Relaxed structures from a DFT study of these cases:
- a 2-atom Pd cluster on bare TaC(100)
- a single Pd adatom on bare TaC(100)
- a 3-atom Pd cluster on bare TaC(100)
- a 4-atom Pd cluster on bare TaC(100)
- a 5-atom Pd cluster on bare TaC(100)
- a 6-atom Pd cluster on bare TaC(100)

They can include metastable forms and reference structures, such as a clean host or a free molecule. Learned potentials proposed many of the starting structures, and made any amorphous part.

A slab (C52Pd4Ta52), relaxed in PBEsol with the first 52 atoms held:
108
Lattice="11.3545 0 0 0 11.3545 0 0 0 25.2" pbc="T T F"
C 0 0 2
Ta 2.184 0.437 2
C 4.367 0.873 2
Ta 6.551 1.31 2
C 8.734 1.747 2
Ta 10.918 2.184 2
C 1.747 2.62 2
Ta 3.93 3.057 2
C 6.114 3.494 2
Ta 8.298 3.93 2
C 10.481 4.367 2
Ta 1.31 4.804 2
C 3.494 5.24 2
Ta 5.677 5.677 2
C 7.861 6.114 2
Ta 10.044 6.551 2
C 0.873 6.987 2
Ta 3.057 7.424 2
C 5.24 7.861 2
Ta 7.424 8.298 2
C 9.608 8.734 2
Ta 0.437 9.171 2
C 2.62 9.608 2
Ta 4.804 10.044 2
C 6.987 10.481 2
Ta 9.171 10.918 2
Ta 0 0 4.227
C 2.184 0.437 4.227
Ta 4.367 0.873 4.227
C 6.551 1.31 4.227
Ta 8.734 1.747 4.227
C 10.918 2.184 4.227
Ta 1.747 2.62 4.227
C 3.93 3.057 4.227
Ta 6.114 3.494 4.227
C 8.298 3.93 4.227
Ta 10.481 4.367 4.227
C 1.31 4.804 4.227
Ta 3.494 5.24 4.227
C 5.677 5.677 4.227
Ta 7.861 6.114 4.227
C 10.044 6.551 4.227
Ta 0.873 6.987 4.227
C 3.057 7.424 4.227
Ta 5.24 7.861 4.227
C 7.424 8.298 4.227
Ta 9.608 8.734 4.227
C 0.437 9.171 4.227
Ta 2.62 9.608 4.227
C 4.804 10.044 4.227
Ta 6.987 10.481 4.227
C 9.171 10.918 4.227
Ta 2.181 0.438 6.399
Ta 6.547 1.32 6.395
Ta 10.913 2.184 6.394
Ta 3.941 3.065 6.42
Ta 8.284 3.936 6.418
Ta 1.314 4.798 6.388
Ta 5.681 5.656 6.437
Ta 10.044 6.547 6.393
Ta 3.062 7.427 6.395
Ta 7.421 8.293 6.392
Ta 0.436 9.176 6.388
Ta 4.8 10.045 6.378
Ta 9.179 10.914 6.386
C 0.001 0.002 6.458
C 4.364 0.872 6.468
C 8.734 1.744 6.467
C 1.746 2.619 6.47
C 6.115 3.483 6.481
C 10.479 4.366 6.469
C 3.489 5.246 6.478
C 7.864 6.12 6.481
C 0.874 6.989 6.457
C 5.242 7.859 6.469
C 9.609 8.733 6.455
C 2.619 9.609 6.457
C 6.988 10.482 6.456
Ta 4.359 0.824 8.55
Ta 8.758 1.703 8.547
Ta 1.725 2.61 8.549
Ta 10.505 4.367 8.545
Ta 0.859 6.999 8.521
Ta 9.616 8.75 8.52
Ta 2.61 9.601 8.523
Ta 6.991 10.477 8.516
Ta 0.008 11.35 8.527
C 3.897 3.043 8.578
Ta 6.127 3.423 8.642
C 8.332 3.922 8.577
Ta 3.429 5.29 8.573
C 5.673 5.72 8.558
Ta 7.903 6.181 8.578
Ta 5.236 7.895 8.552
C 2.176 0.436 8.701
C 6.551 1.295 8.672
C 10.916 2.177 8.707
C 1.308 4.808 8.716
C 10.052 6.554 8.709
C 3.054 7.434 8.704
C 7.43 8.301 8.701
C 0.439 9.172 8.704
C 4.804 10.049 8.714
C 9.167 10.911 8.709
Pd 4.233 3.159 10.537
Pd 7.973 3.922 10.537
Pd 5.705 5.494 10.514
Pd 6.083 3.637 12.283

A slab (C52Pd5Ta52), relaxed in r2SCAN+rVV10 with the first 52 atoms held:
109
Lattice="11.3545 0 0 0 11.3545 0 0 0 25.2" pbc="T T F"
C 0 0 2
Ta 2.184 0.437 2
C 4.367 0.873 2
Ta 6.551 1.31 2
C 8.734 1.747 2
Ta 10.918 2.184 2
C 1.747 2.62 2
Ta 3.93 3.057 2
C 6.114 3.494 2
Ta 8.298 3.93 2
C 10.481 4.367 2
Ta 1.31 4.804 2
C 3.494 5.24 2
Ta 5.677 5.677 2
C 7.861 6.114 2
Ta 10.044 6.551 2
C 0.873 6.987 2
Ta 3.057 7.424 2
C 5.24 7.861 2
Ta 7.424 8.298 2
C 9.608 8.734 2
Ta 0.437 9.171 2
C 2.62 9.608 2
Ta 4.804 10.044 2
C 6.987 10.481 2
Ta 9.171 10.918 2
Ta 0 0 4.227
C 2.184 0.437 4.227
Ta 4.367 0.873 4.227
C 6.551 1.31 4.227
Ta 8.734 1.747 4.227
C 10.918 2.184 4.227
Ta 1.747 2.62 4.227
C 3.93 3.057 4.227
Ta 6.114 3.494 4.227
C 8.298 3.93 4.227
Ta 10.481 4.367 4.227
C 1.31 4.804 4.227
Ta 3.494 5.24 4.227
C 5.677 5.677 4.227
Ta 7.861 6.114 4.227
C 10.044 6.551 4.227
Ta 0.873 6.987 4.227
C 3.057 7.424 4.227
Ta 5.24 7.861 4.227
C 7.424 8.298 4.227
Ta 9.608 8.734 4.227
C 0.437 9.171 4.227
Ta 2.62 9.608 4.227
C 4.804 10.044 4.227
Ta 6.987 10.481 4.227
C 9.171 10.918 4.227
Ta 2.191 0.433 6.383
Ta 6.555 1.29 6.422
Ta 10.913 2.178 6.394
Ta 3.933 3.058 6.396
Ta 8.297 3.921 6.392
Ta 1.311 4.811 6.393
Ta 5.673 5.689 6.395
Ta 10.046 6.555 6.394
Ta 3.067 7.433 6.42
Ta 7.415 8.313 6.409
Ta 0.443 9.171 6.398
Ta 4.815 10.036 6.43
Ta 9.151 10.916 6.423
C 4.367 0.876 6.492
C 8.736 1.749 6.493
C 1.745 2.623 6.474
C 6.115 3.491 6.479
C 10.482 4.366 6.475
C 3.492 5.243 6.477
C 7.862 6.114 6.479
C 0.877 6.987 6.48
C 5.242 7.853 6.511
C 9.612 8.731 6.497
C 2.622 9.613 6.508
C 6.987 10.48 6.501
C 11.351 11.353 6.483
Ta 1.732 2.621 8.54
Ta 10.492 4.376 8.545
Ta 0.019 0.006 8.564
Ta 4.317 0.924 8.589
C 6.556 1.347 8.637
Ta 8.77 1.813 8.587
Ta 6.11 3.514 8.554
Ta 3.482 5.196 8.556
Ta 7.875 6.082 8.554
Ta 0.862 6.97 8.559
C 3.027 7.388 8.628
Ta 5.256 7.785 8.644
C 7.432 8.264 8.622
Ta 9.661 8.691 8.588
Ta 2.576 9.651 8.614
C 4.791 10.063 8.598
C 9.206 10.921 8.603
C 2.183 0.444 8.733
C 10.928 2.188 8.725
C 3.929 3.065 8.739
C 8.301 3.93 8.737
C 1.306 4.798 8.72
C 5.678 5.671 8.733
C 10.04 6.537 8.738
C 0.435 9.166 8.74
Ta 6.987 10.485 8.665
Pd 6.527 0.897 10.614
Pd 3.321 7.77 10.583
Pd 7.286 8.628 10.611
Pd 4.88 10.02 10.599
Pd 8.947 10.877 10.581

A slab (C52Pd5Ta52), relaxed in r2SCAN+rVV10 with the first 52 atoms held:
109
Lattice="11.3545 0 0 0 11.3545 0 0 0 25.2" pbc="T T F"
C 0 0 2
Ta 2.184 0.437 2
C 4.367 0.873 2
Ta 6.551 1.31 2
C 8.734 1.747 2
Ta 10.918 2.184 2
C 1.747 2.62 2
Ta 3.93 3.057 2
C 6.114 3.494 2
Ta 8.298 3.93 2
C 10.481 4.367 2
Ta 1.31 4.804 2
C 3.494 5.24 2
Ta 5.677 5.677 2
C 7.861 6.114 2
Ta 10.044 6.551 2
C 0.873 6.987 2
Ta 3.057 7.424 2
C 5.24 7.861 2
Ta 7.424 8.298 2
C 9.608 8.734 2
Ta 0.437 9.171 2
C 2.62 9.608 2
Ta 4.804 10.044 2
C 6.987 10.481 2
Ta 9.171 10.918 2
Ta 0 0 4.227
C 2.184 0.437 4.227
Ta 4.367 0.873 4.227
C 6.551 1.31 4.227
Ta 8.734 1.747 4.227
C 10.918 2.184 4.227
Ta 1.747 2.62 4.227
C 3.93 3.057 4.227
Ta 6.114 3.494 4.227
C 8.298 3.93 4.227
Ta 10.481 4.367 4.227
C 1.31 4.804 4.227
Ta 3.494 5.24 4.227
C 5.677 5.677 4.227
Ta 7.861 6.114 4.227
C 10.044 6.551 4.227
Ta 0.873 6.987 4.227
C 3.057 7.424 4.227
Ta 5.24 7.861 4.227
C 7.424 8.298 4.227
Ta 9.608 8.734 4.227
C 0.437 9.171 4.227
Ta 2.62 9.608 4.227
C 4.804 10.044 4.227
Ta 6.987 10.481 4.227
C 9.171 10.918 4.227
Ta 2.184 0.436 6.393
Ta 6.554 1.314 6.393
Ta 10.917 2.18 6.4
Ta 3.928 3.058 6.4
Ta 8.295 3.944 6.429
Ta 1.306 4.807 6.393
Ta 5.691 5.679 6.428
Ta 10.03 6.548 6.428
Ta 3.061 7.42 6.393
Ta 7.426 8.283 6.428
Ta 0.439 9.169 6.4
Ta 4.805 10.047 6.4
Ta 9.168 10.913 6.393
C 4.366 0.874 6.473
C 8.733 1.748 6.487
C 1.746 2.619 6.473
C 6.11 3.49 6.494
C 10.485 4.362 6.494
C 3.495 5.241 6.487
C 7.861 6.114 6.496
C 0.871 6.986 6.487
C 5.236 7.865 6.494
C 9.612 8.738 6.494
C 2.621 9.608 6.473
C 6.988 10.479 6.487
C 0.001 11.353 6.473
Ta 0.01 0.016 8.544
Ta 4.356 0.857 8.544
Ta 1.763 2.61 8.544
Ta 2.604 9.618 8.544
Ta 8.739 1.723 8.571
Ta 6.068 3.428 8.591
C 8.3 3.897 8.597
Ta 10.547 4.321 8.591
Ta 3.47 5.235 8.571
C 5.644 5.675 8.596
C 10.077 6.553 8.596
Ta 0.897 6.992 8.571
Ta 5.175 7.906 8.591
C 7.422 8.33 8.596
Ta 9.653 8.8 8.591
Ta 6.982 10.505 8.571
C 2.183 0.436 8.728
C 6.546 1.308 8.736
C 10.92 2.174 8.73
C 3.921 3.055 8.73
C 1.312 4.799 8.736
Ta 7.861 6.114 8.669
C 3.055 7.429 8.736
C 0.446 9.173 8.73
C 4.802 10.054 8.73
C 9.176 10.919 8.736
Pd 8.259 4.184 10.586
Pd 5.931 5.716 10.586
Pd 9.792 6.512 10.586
Pd 7.463 8.045 10.586
Pd 7.861 6.115 12.398

A slab (C52Pd5Ta52), relaxed in RPBE with the first 52 atoms held:
109
Lattice="11.3545 0 0 0 11.3545 0 0 0 25.2" pbc="T T F"
C 0 0 2
Ta 2.184 0.437 2
C 4.367 0.873 2
Ta 6.551 1.31 2
C 8.734 1.747 2
Ta 10.918 2.184 2
C 1.747 2.62 2
Ta 3.93 3.057 2
C 6.114 3.494 2
Ta 8.298 3.93 2
C 10.481 4.367 2
Ta 1.31 4.804 2
C 3.494 5.24 2
Ta 5.677 5.677 2
C 7.861 6.114 2
Ta 10.044 6.551 2
C 0.873 6.987 2
Ta 3.057 7.424 2
C 5.24 7.861 2
Ta 7.424 8.298 2
C 9.608 8.734 2
Ta 0.437 9.171 2
C 2.62 9.608 2
Ta 4.804 10.044 2
C 6.987 10.481 2
Ta 9.171 10.918 2
Ta 0 0 4.227
C 2.184 0.437 4.227
Ta 4.367 0.873 4.227
C 6.551 1.31 4.227
Ta 8.734 1.747 4.227
C 10.918 2.184 4.227
Ta 1.747 2.62 4.227
C 3.93 3.057 4.227
Ta 6.114 3.494 4.227
C 8.298 3.93 4.227
Ta 10.481 4.367 4.227
C 1.31 4.804 4.227
Ta 3.494 5.24 4.227
C 5.677 5.677 4.227
Ta 7.861 6.114 4.227
C 10.044 6.551 4.227
Ta 0.873 6.987 4.227
C 3.057 7.424 4.227
Ta 5.24 7.861 4.227
C 7.424 8.298 4.227
Ta 9.608 8.734 4.227
C 0.437 9.171 4.227
Ta 2.62 9.608 4.227
C 4.804 10.044 4.227
Ta 6.987 10.481 4.227
C 9.171 10.918 4.227
Ta 2.191 0.434 6.42
Ta 6.554 1.292 6.449
Ta 10.914 2.178 6.428
Ta 3.932 3.057 6.429
Ta 8.298 3.921 6.426
Ta 1.312 4.81 6.429
Ta 5.673 5.689 6.432
Ta 10.044 6.554 6.429
Ta 3.064 7.431 6.441
Ta 7.417 8.311 6.439
Ta 0.44 9.171 6.432
Ta 9.153 10.917 6.449
C 4.368 0.875 6.518
C 8.735 1.748 6.519
C 1.745 2.622 6.497
C 6.115 3.491 6.504
C 10.482 4.366 6.498
C 3.492 5.243 6.503
C 7.862 6.114 6.505
C 0.877 6.987 6.505
C 5.241 7.856 6.539
C 9.61 8.732 6.521
C 2.622 9.611 6.533
Ta 4.814 10.038 6.459
C 6.986 10.481 6.54
C 11.351 11.353 6.508
Ta 0.022 0.006 8.618
Ta 4.321 0.919 8.643
Ta 8.77 1.805 8.643
Ta 1.735 2.623 8.594
Ta 6.111 3.515 8.608
Ta 10.49 4.374 8.598
Ta 3.484 5.201 8.612
Ta 7.873 6.082 8.609
Ta 0.86 6.971 8.613
Ta 9.656 8.696 8.641
C 6.554 1.341 8.702
C 3.032 7.398 8.699
Ta 5.247 7.797 8.702
C 7.432 8.27 8.691
Ta 2.579 9.643 8.666
C 4.793 10.059 8.672
Ta 6.989 10.486 8.745
C 9.201 10.921 8.679
C 2.182 0.445 8.806
C 10.929 2.188 8.795
C 3.93 3.066 8.81
C 8.301 3.931 8.809
C 1.305 4.798 8.79
C 5.678 5.669 8.8
C 10.042 6.537 8.806
C 0.435 9.167 8.807
Pd 6.542 0.978 10.725
Pd 3.274 7.699 10.704
Pd 7.308 8.555 10.723
Pd 4.863 10.024 10.713
Pd 8.991 10.875 10.701

A slab (C52Pd5Ta52), relaxed in PBEsol with the first 52 atoms held:
109
Lattice="11.3545 0 0 0 11.3545 0 0 0 25.2" pbc="T T F"
C 0 0 2
Ta 2.184 0.437 2
C 4.367 0.873 2
Ta 6.551 1.31 2
C 8.734 1.747 2
Ta 10.918 2.184 2
C 1.747 2.62 2
Ta 3.93 3.057 2
C 6.114 3.494 2
Ta 8.298 3.93 2
C 10.481 4.367 2
Ta 1.31 4.804 2
C 3.494 5.24 2
Ta 5.677 5.677 2
C 7.861 6.114 2
Ta 10.044 6.551 2
C 0.873 6.987 2
Ta 3.057 7.424 2
C 5.24 7.861 2
Ta 7.424 8.298 2
C 9.608 8.734 2
Ta 0.437 9.171 2
C 2.62 9.608 2
Ta 4.804 10.044 2
C 6.987 10.481 2
Ta 9.171 10.918 2
Ta 0 0 4.227
C 2.184 0.437 4.227
Ta 4.367 0.873 4.227
C 6.551 1.31 4.227
Ta 8.734 1.747 4.227
C 10.918 2.184 4.227
Ta 1.747 2.62 4.227
C 3.93 3.057 4.227
Ta 6.114 3.494 4.227
C 8.298 3.93 4.227
Ta 10.481 4.367 4.227
C 1.31 4.804 4.227
Ta 3.494 5.24 4.227
C 5.677 5.677 4.227
Ta 7.861 6.114 4.227
C 10.044 6.551 4.227
Ta 0.873 6.987 4.227
C 3.057 7.424 4.227
Ta 5.24 7.861 4.227
C 7.424 8.298 4.227
Ta 9.608 8.734 4.227
C 0.437 9.171 4.227
Ta 2.62 9.608 4.227
C 4.804 10.044 4.227
Ta 6.987 10.481 4.227
C 9.171 10.918 4.227
Ta 2.19 0.434 6.377
Ta 6.553 1.293 6.413
Ta 10.912 2.178 6.386
Ta 3.932 3.057 6.388
Ta 8.297 3.92 6.384
Ta 1.311 4.812 6.386
Ta 5.671 5.689 6.388
Ta 10.046 6.554 6.386
Ta 3.065 7.432 6.414
Ta 7.414 8.309 6.403
Ta 0.44 9.172 6.391
Ta 4.812 10.038 6.419
Ta 9.152 10.916 6.413
C 11.351 -0.001 6.465
C 4.366 0.876 6.474
C 8.734 1.748 6.476
C 1.743 2.623 6.455
C 6.114 3.492 6.461
C 10.482 4.366 6.456
C 3.492 5.242 6.461
C 7.861 6.112 6.461
C 0.876 6.989 6.462
C 5.241 7.854 6.488
C 9.609 8.73 6.477
C 2.619 9.612 6.484
C 6.986 10.48 6.473
Ta 0.021 0.007 8.54
Ta 1.732 2.623 8.516
Ta 6.109 3.515 8.531
Ta 10.491 4.375 8.52
Ta 3.482 5.197 8.534
Ta 7.875 6.079 8.531
Ta 0.859 6.971 8.536
Ta 4.315 0.924 8.565
C 6.554 1.349 8.618
Ta 8.77 1.812 8.565
C 3.025 7.388 8.611
Ta 5.257 7.785 8.612
C 7.434 8.26 8.606
Ta 9.66 8.691 8.563
Ta 2.573 9.652 8.582
C 4.787 10.062 8.578
Ta 6.986 10.483 8.619
C 9.208 10.92 8.584
C 2.181 0.446 8.71
C 10.929 2.188 8.702
C 3.928 3.066 8.715
C 8.301 3.93 8.713
C 1.304 4.798 8.695
C 5.678 5.669 8.71
C 10.04 6.535 8.712
C 0.434 9.167 8.715
Pd 3.323 7.786 10.534
Pd 8.926 10.871 10.536
Pd 6.524 0.885 10.564
Pd 7.277 8.638 10.566
Pd 4.888 10.016 10.557

A slab (C52Pd5Ta52), relaxed in RPBE with the first 52 atoms held:
109
Lattice="11.3545 0 0 0 11.3545 0 0 0 25.2" pbc="T T F"
C 0 0 2
Ta 2.184 0.437 2
C 4.367 0.873 2
Ta 6.551 1.31 2
C 8.734 1.747 2
Ta 10.918 2.184 2
C 1.747 2.62 2
Ta 3.93 3.057 2
C 6.114 3.494 2
Ta 8.298 3.93 2
C 10.481 4.367 2
Ta 1.31 4.804 2
C 3.494 5.24 2
Ta 5.677 5.677 2
C 7.861 6.114 2
Ta 10.044 6.551 2
C 0.873 6.987 2
Ta 3.057 7.424 2
C 5.24 7.861 2
Ta 7.424 8.298 2
C 9.608 8.734 2
Ta 0.437 9.171 2
C 2.62 9.608 2
Ta 4.804 10.044 2
C 6.987 10.481 2
Ta 9.171 10.918 2
Ta 0 0 4.227
C 2.184 0.437 4.227
Ta 4.367 0.873 4.227
C 6.551 1.31 4.227
Ta 8.734 1.747 4.227
C 10.918 2.184 4.227
Ta 1.747 2.62 4.227
C 3.93 3.057 4.227
Ta 6.114 3.494 4.227
C 8.298 3.93 4.227
Ta 10.481 4.367 4.227
C 1.31 4.804 4.227
Ta 3.494 5.24 4.227
C 5.677 5.677 4.227
Ta 7.861 6.114 4.227
C 10.044 6.551 4.227
Ta 0.873 6.987 4.227
C 3.057 7.424 4.227
Ta 5.24 7.861 4.227
C 7.424 8.298 4.227
Ta 9.608 8.734 4.227
C 0.437 9.171 4.227
Ta 2.62 9.608 4.227
C 4.804 10.044 4.227
Ta 6.987 10.481 4.227
C 9.171 10.918 4.227
Ta 2.183 0.437 6.426
Ta 6.553 1.315 6.427
Ta 10.916 2.181 6.435
Ta 3.928 3.058 6.435
Ta 1.305 4.806 6.427
Ta 3.062 7.422 6.427
Ta 0.439 9.169 6.435
Ta 4.806 10.046 6.435
Ta 9.169 10.913 6.427
C 0.001 -0.001 6.498
C 4.366 0.874 6.498
C 8.734 1.748 6.514
C 1.746 2.619 6.498
C 6.111 3.491 6.521
Ta 8.296 3.942 6.457
C 10.484 4.364 6.521
C 3.495 5.241 6.514
Ta 5.688 5.679 6.457
C 7.861 6.114 6.534
Ta 10.033 6.549 6.457
C 0.872 6.987 6.514
C 5.238 7.864 6.52
Ta 7.426 8.286 6.457
C 9.611 8.737 6.52
C 2.621 9.608 6.498
C 6.988 10.48 6.514
Ta 0.01 0.013 8.599
Ta 4.357 0.861 8.599
Ta 8.74 1.722 8.627
Ta 1.76 2.61 8.599
Ta 6.071 3.434 8.646
Ta 10.541 4.324 8.646
Ta 3.469 5.235 8.627
Ta 0.898 6.993 8.627
Ta 5.181 7.904 8.646
Ta 9.65 8.794 8.646
Ta 2.608 9.618 8.599
Ta 6.982 10.506 8.627
C 8.299 3.902 8.666
C 5.649 5.676 8.667
Ta 7.861 6.114 8.743
C 10.073 6.552 8.667
C 7.423 8.326 8.667
C 2.183 0.437 8.799
C 6.546 1.308 8.806
C 10.92 2.172 8.801
C 3.919 3.054 8.801
C 1.312 4.799 8.806
C 3.055 7.429 8.806
C 0.448 9.173 8.801
C 4.801 10.056 8.801
C 9.176 10.92 8.806
Pd 8.265 4.139 10.694
Pd 5.886 5.71 10.695
Pd 9.835 6.517 10.695
Pd 7.458 8.088 10.695
Pd 7.861 6.112 12.558

A slab (C52Pd5Ta52), relaxed in PBEsol with the first 52 atoms held:
109
Lattice="11.3545 0 0 0 11.3545 0 0 0 25.2" pbc="T T F"
C 0 0 2
Ta 2.184 0.437 2
C 4.367 0.873 2
Ta 6.551 1.31 2
C 8.734 1.747 2
Ta 10.918 2.184 2
C 1.747 2.62 2
Ta 3.93 3.057 2
C 6.114 3.494 2
Ta 8.298 3.93 2
C 10.481 4.367 2
Ta 1.31 4.804 2
C 3.494 5.24 2
Ta 5.677 5.677 2
C 7.861 6.114 2
Ta 10.044 6.551 2
C 0.873 6.987 2
Ta 3.057 7.424 2
C 5.24 7.861 2
Ta 7.424 8.298 2
C 9.608 8.734 2
Ta 0.437 9.171 2
C 2.62 9.608 2
Ta 4.804 10.044 2
C 6.987 10.481 2
Ta 9.171 10.918 2
Ta 0 0 4.227
C 2.184 0.437 4.227
Ta 4.367 0.873 4.227
C 6.551 1.31 4.227
Ta 8.734 1.747 4.227
C 10.918 2.184 4.227
Ta 1.747 2.62 4.227
C 3.93 3.057 4.227
Ta 6.114 3.494 4.227
C 8.298 3.93 4.227
Ta 10.481 4.367 4.227
C 1.31 4.804 4.227
Ta 3.494 5.24 4.227
C 5.677 5.677 4.227
Ta 7.861 6.114 4.227
C 10.044 6.551 4.227
Ta 0.873 6.987 4.227
C 3.057 7.424 4.227
Ta 5.24 7.861 4.227
C 7.424 8.298 4.227
Ta 9.608 8.734 4.227
C 0.437 9.171 4.227
Ta 2.62 9.608 4.227
C 4.804 10.044 4.227
Ta 6.987 10.481 4.227
C 9.171 10.918 4.227
Ta 2.183 0.437 6.384
Ta 6.554 1.315 6.387
Ta 10.916 2.181 6.392
Ta 3.928 3.059 6.392
Ta 8.295 3.942 6.417
Ta 1.306 4.808 6.387
Ta 5.688 5.681 6.417
Ta 10.034 6.548 6.417
Ta 3.061 7.421 6.387
Ta 7.427 8.287 6.417
Ta 0.439 9.17 6.392
Ta 4.805 10.047 6.392
Ta 9.168 10.914 6.387
C 0.001 0 6.456
C 4.366 0.875 6.456
C 8.734 1.748 6.47
C 1.746 2.62 6.456
C 6.109 3.491 6.477
C 10.485 4.363 6.477
C 3.495 5.241 6.47
C 7.861 6.114 6.472
C 0.873 6.988 6.47
C 5.237 7.866 6.477
C 9.613 8.738 6.477
C 2.621 9.609 6.456
C 6.987 10.48 6.47
Ta 0.011 0.015 8.521
Ta 4.356 0.859 8.521
Ta 8.74 1.721 8.548
Ta 1.761 2.61 8.521
Ta 3.468 5.235 8.548
Ta 0.899 6.994 8.548
Ta 2.606 9.619 8.521
Ta 6.982 10.507 8.548
Ta 6.068 3.429 8.568
C 8.299 3.896 8.577
Ta 10.547 4.321 8.568
C 5.643 5.676 8.577
Ta 7.861 6.114 8.624
C 10.079 6.553 8.577
Ta 5.175 7.907 8.568
C 7.422 8.332 8.576
Ta 9.654 8.8 8.568
C 2.184 0.437 8.703
C 6.545 1.309 8.713
C 10.92 2.173 8.706
C 3.919 3.055 8.706
C 1.312 4.799 8.713
C 3.056 7.43 8.713
C 0.448 9.173 8.706
C 4.802 10.056 8.706
C 9.176 10.919 8.713
Pd 8.255 4.193 10.541
Pd 5.939 5.721 10.541
Pd 9.782 6.509 10.541
Pd 7.467 8.036 10.541
Pd 7.86 6.114 12.347

A slab (C52Pd6Ta52), relaxed in r2SCAN+rVV10 with the first 52 atoms held:
110
Lattice="11.3545 0 0 0 11.3545 0 0 0 25.2" pbc="T T F"
C 0 0 2
Ta 2.184 0.437 2
C 4.367 0.873 2
Ta 6.551 1.31 2
C 8.734 1.747 2
Ta 10.918 2.184 2
C 1.747 2.62 2
Ta 3.93 3.057 2
C 6.114 3.494 2
Ta 8.298 3.93 2
C 10.481 4.367 2
Ta 1.31 4.804 2
C 3.494 5.24 2
Ta 5.677 5.677 2
C 7.861 6.114 2
Ta 10.044 6.551 2
C 0.873 6.987 2
Ta 3.057 7.424 2
C 5.24 7.861 2
Ta 7.424 8.298 2
C 9.608 8.734 2
Ta 0.437 9.171 2
C 2.62 9.608 2
Ta 4.804 10.044 2
C 6.987 10.481 2
Ta 9.171 10.918 2
Ta 0 0 4.227
C 2.184 0.437 4.227
Ta 4.367 0.873 4.227
C 6.551 1.31 4.227
Ta 8.734 1.747 4.227
C 10.918 2.184 4.227
Ta 1.747 2.62 4.227
C 3.93 3.057 4.227
Ta 6.114 3.494 4.227
C 8.298 3.93 4.227
Ta 10.481 4.367 4.227
C 1.31 4.804 4.227
Ta 3.494 5.24 4.227
C 5.677 5.677 4.227
Ta 7.861 6.114 4.227
C 10.044 6.551 4.227
Ta 0.873 6.987 4.227
C 3.057 7.424 4.227
Ta 5.24 7.861 4.227
C 7.424 8.298 4.227
Ta 9.608 8.734 4.227
C 0.437 9.171 4.227
Ta 2.62 9.608 4.227
C 4.804 10.044 4.227
Ta 6.987 10.481 4.227
C 9.171 10.918 4.227
Ta 2.184 0.437 6.394
Ta 6.562 1.302 6.407
Ta 10.901 2.179 6.422
Ta 3.936 3.052 6.386
Ta 8.3 3.913 6.422
Ta 1.304 4.796 6.39
Ta 5.686 5.686 6.397
Ta 10.035 6.542 6.397
Ta 3.063 7.432 6.39
Ta 7.422 8.315 6.422
Ta 0.431 9.176 6.386
Ta 4.821 10.048 6.423
Ta 9.16 10.925 6.407
C 4.366 0.875 6.498
C 8.735 1.746 6.5
C 1.744 2.618 6.478
C 6.112 3.496 6.495
C 10.482 4.367 6.489
C 3.493 5.242 6.474
C 7.861 6.114 6.487
C 0.874 6.986 6.474
C 5.239 7.861 6.489
C 9.61 8.732 6.495
C 2.623 9.61 6.478
C 6.987 10.482 6.5
C 0.001 11.353 6.498
Ta 3.479 5.235 8.541
Ta 0.887 6.992 8.541
Ta 4.319 0.905 8.593
C 6.535 1.323 8.607
C 10.958 2.198 8.634
Ta 1.762 2.624 8.555
Ta 6.06 3.528 8.59
C 8.304 3.962 8.624
Ta 10.524 4.424 8.581
Ta 7.861 6.114 8.584
Ta 5.197 7.804 8.581
C 7.418 8.266 8.624
Ta 9.662 8.7 8.59
Ta 2.604 9.604 8.555
C 4.764 10.03 8.634
C 9.186 10.905 8.606
Ta 0.048 11.323 8.593
C 2.183 0.437 8.74
Ta 8.734 1.749 8.655
C 3.93 3.066 8.738
C 1.32 4.808 8.725
C 5.67 5.681 8.741
C 10.051 6.547 8.741
C 3.047 7.42 8.725
C 0.437 9.162 8.738
Ta 6.987 10.479 8.655
Pd 6.704 1.231 10.618
Pd 10.553 1.992 10.605
Pd 8.245 3.579 10.597
Pd 7.476 8.649 10.596
Pd 5.167 10.236 10.605
Pd 9.022 10.994 10.617
